Calculated properties

Co2PbGe2 in P-3m1, trigonal | HISS | lowest optical phonon at the zone centre (negative if imaginary): 40.79 cm⁻¹
TeO2F2 in P4/mmm, tetragonal | DFT (LDA) | volume: 18 Å³ per atom
B1 barium oxide, +1.2% (001) biaxial strain | rigid-ion Morse (force field) | energy relative to the unstrained cell: 2.681 meV/atom | mean in-plane stress, positive in tension: 1.663 GPa
hexagonal Al4SiC4, +1.5% (0001) biaxial strain | hybrid DFT (HSE06) (remark: without LO-TO splitting) | top optical phonon: 933 cm⁻¹
Zr4CoPd in P4/mmm | hybrid DFT (HSE06) | lowest optical phonon at the zone centre (negative if imaginary): 80.60 cm⁻¹
Sc6InGaN8 in R3m, rhombohedral | PET-OMat-S+D3(BJ) (machine-learned potential) | lowest optical phonon at the zone centre (negative if imaginary): 65.53 cm⁻¹ | mean lattice thermal conductivity at 300 K: 9.433 W/(m K) | lattice thermal conductivity across the c axis at 300 K: 11.21 W/(m K) | lattice thermal conductivity along the c axis at 300 K: 5.877 W/(m K) | mean lattice thermal conductivity at 300 K with a single isotope of each element: 9.452 W/(m K)
ZrCuSn in P-6m2, hexagonal | DFT-PBEsol | density of states within about 0.2 eV of the Fermi level: 0.422 states/eV per atom | shear modulus (Hill average): 66.96 GPa | Young's modulus (Hill average): 169.6 GPa | Drude plasma energy (mean over directions): 1.741 eV | Drude plasma energy (in the basal plane): 1.601 eV | Drude plasma energy (along c): 1.992 eV
PdMnO2 in R-3m, rhombohedral | RPA@r2SCAN | energy of formation: -1.3 eV per atom
Zr3Nb3Ir2 in R32, rhombohedral, with the lattice vectors of Ti3Nb3Ir2 | r2SCAN+rVV10 | density of states within about 0.2 eV of the Fermi level: 0.698 states/eV per atom
Zr2CuB2 in Cmmm, orthorhombic | DFT (LDA) | density of states within about 0.2 eV of the Fermi level: 0.521 states/eV per atom
bismuth selenobromide in P63mc, hexagonal, +0.75% (0001) biaxial strain | rVV10 | energy relative to the unstrained cell: 0.660 meV/atom | mean in-plane stress, positive in tension: 0.433 GPa
Sc2SnTe in R3m, rhombohedral | HISS | calculated band gap: 0.0 eV
Sr2TlInCl2Br4 in Pm, monoclinic | hybrid DFT (HSE06) | calculated band gap: 3.7 eV
Ra2YMoO6 in Fm-3m, cubic | DFT-PBEsol | lowest optical phonon at the zone centre (negative if imaginary): 85.18 cm⁻¹
BaGeAs2O8 in C2/m, +1% biaxial strain in the (001) plane | hybrid DFT (HSE06) | volume: 14 Å³ per atom
HfZrMoTe6 in P3m1, trigonal | DFT (LDA) | energy of formation: -0.6 eV per atom
ZrMoCo4 in F-43m, cubic | hybrid DFT (HSE06) (remark: doubtful: a missing or small moment may come from starting with too little spin, or none) | energy of formation: 0.6 eV per atom
GaP2 in Pa-3, cubic | DFT-PBEsol | resistivity at 300 K: 21 μΩ cm
graphite (C) in P63/mmc, +1.2% shear strain between [11-20] and [0001] | DFT (LDA) | lowest optical phonon at the zone centre (negative if imaginary): 45.08 cm⁻¹
Hf2TiRu3Fe3Si3 in Imm2, orthorhombic | SevenNet-0 (machine-learned potential) (remark: without LO-TO splitting) | top optical phonon: 298 cm⁻¹
InWN3 in R3c | DFT-PBEsol (remark: without LO-TO splitting) | top optical phonon: 927 cm⁻¹
TiAg3 in I4/mmm, tetragonal | BEEF-vdW | volume: 18 Å³ per atom
LiIn2AsTe2 in I-4m2, tetragonal | DFT (r2SCAN) | lowest optical phonon at the zone centre (negative if imaginary): 42.85 cm⁻¹
WCu2 in I4/mmm, tetragonal, with the lattice vectors of TaCu2 | HSEsol (remark: without LO-TO splitting) | top optical phonon: 217 cm⁻¹